Computed values

We ran r²SCAN on the (100) surface plane of strontium dichloride in Pnnm, No. 58 (16.5 Å film) and found that its ionization energy is 7.80 eV.